Calculated properties

formula  space group  system  functional  remark  result
Sc3MoRu2  P4/mmm  -  PET-OMAD-S (machine-learned potential)  without LO-TO splitting  maximum zone-center phonon frequency (no LO-TO splitting) 288 cm⁻¹
fergusonite lutetium tantalate  C2/c, no. 15  -1.6% biaxial strain in the (001) plane  r²SCAN50+SOC  -  calculated direct gap Eg,dir 9.187 eV
B4PAs2Sb  R3m, no. 160  +1% biaxial strain in the (11-20) plane  PBEsol  -  E_strain 2.951 meV/atom; average in-plane stress (tensile positive) 3.304 GPa
NbHfWO6  P1, no. 1  on the lattice of WHfTiO6  PBEsol  -  lowest ω_opt(Γ) (< 0 if imaginary) 43.52 cm⁻¹
Ag2Ba2SeTeH2  P4mm, no. 99  on the lattice of Ba2Ag2SeTeF2  HISS+SOC  -  calculated direct gap Eg,dir 2.400 eV
Be2SnGeBi2As2  C2, no. 5  -  r²SCAN  -  average of the 4 shortest interatomic distances from the Bi site 2.652 angstrom
LaAcCs2S3O  Pm, no. 6  -  PBEsol0  -  calculated VBM–CBM gap 4.01 eV
Na2KCsTe2  P4mm, no. 99  -  HSE06  without LO-TO splitting  maximum zone-center phonon frequency (no LO-TO splitting) 177 cm⁻¹
Al2Ga2As3Sb  C2, no. 5  -2% biaxial strain in the (001) plane  GFN1-xTB (tight binding)  -  lowest ω_opt(Γ) (< 0 if imaginary) 35.97 cm⁻¹
sodium bismuth fluoride  P4/mmm, no. 123  -  SevenNet-l3i5 (machine-learned potential)  -  lowest ω_opt(Γ) (< 0 if imaginary) 91.55 cm⁻¹
InGe  P4/mmm, no. 123  -  r²SCAN  -  calculated VBM–CBM gap 0.00 eV
AgNb5  Cmmm, no. 65  +1.5% uniaxial strain along [100]  r²SCAN  -  D(E) averaged from about 0.2 eV below to about 0.2 eV above EF 0.927 states/eV per atom; E_strain 1.823 meV/atom; tension-positive uniaxial stress 1.986 GPa
Ru2CoCu  R-3m  -  PBEsol  -  C12 190.2 GPa; C13 132.7 GPa; C33 472.4 GPa; C44 109.8 GPa; highest spin moment of any atom 0.753 μ_B; νH 0.283
NiSrSi  P4/nmm, no. 129  -  HSE06  -  D(E) averaged from about 0.2 eV below to about 0.2 eV above EF 0.539 states/eV per atom
BiTeF  P3m1, no. 156  +1.6% uniaxial strain along [11-20], other dimensions held  rVV10  without LO-TO splitting  maximum zone-center phonon frequency (no LO-TO splitting) 163 cm⁻¹
Ag2BaS2  I4/mmm, no. 139  -  PET-OMAD-S (machine-learned potential)  -  Voigt–Reuss–Hill shear modulus 25.54 GPa; Hill-averaged Young's modulus 67.21 GPa; C11 105.3 GPa; C12 39.82 GPa; C13 39.93 GPa; C33 97.61 GPa